Calculated properties

crystal, space group, system, theory, remark, effective mass of electrons [m_e]
NaBa2Sr2B3N6, #69, in the NaSr2Pb2B3N6 lattice, LMBJ, -, 0.81
CuAgC4N6, #38, biaxially strained by +2% in the (001) plane, DFT-r2SCAN, -, 0.41
C5H11NO2, P21/c, at 2 GPa, r2SCAN+D3(BJ)-ATM, -, 3.19
ordered MgSn0.5Si0.5N2, #121, under 4.5 GPa, DFT-HSE06, -, 0.27
1:2 ordered perovskite Ba3NiNb2O9, -, -0.75% uniaxial deformation along [11-20], DFT-r2SCAN, doubtful, 1.16
Al7Sb5As2, #160, -, DFT-PBEsol, -, 0.18
InAl3BN5, Cm, -, DFT-HSE06, -, 0.35
BaAgAlF6, #149, under 6 GPa, DFT-r2SCAN, -, 0.60
C8H18As2O4, #12, under 4 GPa, r2SCAN+D4, -, 2.70
ordered MgPbS1.5Se0.5, #35, -, DFT-HSE06, -, 0.46
Sr6TeS4Se, C2/m, at 0.5 GPa, DFT-HSE06, doubtful, 0.39
Ga2TeSe4, #87, -1% uniaxial deformation along [001], SCAN+rVV10, -, 0.25
InGa6As7, #146, -, HISS, -, 0.06
Ba2MnB2O6, #12, ferromagnetically ordered, r2SCAN+SOC, -, 1.52
Sc2Se3, #62, -, r2SCAN+rVV10, -, 0.55
ordered Hf0.5Zr0.5S1.75Se0.25, #156, -, mTASK, -, 0.71
Mg3Cd3S4Se2, #156, biaxially strained by +1.5% in the (0001) plane, DFT-r2SCAN, -, 0.21
Pb5MgSe3S3, P4/mmm, -, DFT-r2SCAN, -, 0.30
Ge4Sb2S7, R-3m, -, rev-vdW-DF2, -, 0.22
Cu2CdSiTe4, #40, -, mBJ, doubtful, 0.51
Ba3In2O6, #139, -1.5% uniaxial deformation along [100], DFT-r2SCAN, -, 0.36
Tl4MnSnF12, #166, under 6 GPa, DFT-PBEsol, -, 6.99
SiP2O6F2, #147, -, r2SCAN+D3(BJ), -, 0.54
C12H10Cl2ZnN2O4, #2, +3% uniaxial deformation along [100], r2SCAN+D3(BJ), -, 2.93
C6H10Br2HgN2S4, P-1, at 1.5 GPa, r2SCAN+D3(BJ), -, 2.15
CaB2Se4, #87, -, rVV10, -, 1.08
C8H18N2O4, C2/m, -, rVV10, -, 2.52
Ag2Co2TiSe6, #162, -, DFT-r2SCAN, doubtful: the gap is so narrow that the bands may be inverted, 1.37
ZnAl4As4S, #160, biaxially strained by -3.6% in the (0001) plane, TASK, -, 0.33
ordered In0.5Ga0.5S0.5Se0.5, -, "2D form, strained -0.75% along both in-plane axes", DFT-r2SCAN, -, 0.31
NaBiTi2O6, #35, in the NaBiSn2O6 lattice, DFT-PBEsol, doubtful, 1.03
BiSe2, #12, -, rev-vdW-DF2, doubtful, 0.20